Computed values

## SnTiO3 in P21/m, biaxially strained by -1.2% in the (010) plane
rVV10 results
lowest optical phonon at the zone centre (negative if imaginary): 47.36 cm⁻¹

## TiZrC in R-3m
hybrid DFT (HSE06) results
volume: 15.0 Å³ per atom

## A15 Ti3Pd
SCAN+rVV10 results
density of states within about 0.4 eV of the Fermi level: 1.226 states/eV per atom

## Ta2MoN3 in R32
AM05 results
density of states within about 0.2 eV of the Fermi level: 0.381 states/eV per atom

## SbGaF6 in R-3
WC results
energy of formation: -2.43 eV per atom

## CaMg5As4 in P-3m1
r2SCAN-L results
hole mass (harmonic mean over directions): 0.281 m_e

## CsBiO2 in C2/c
r2SCAN+D3(BJ) results
energy of formation: -1.49 eV per atom

## CoNi2InSb in P3m1
DFT (r2SCAN) results
energy of formation: 0.05 eV per atom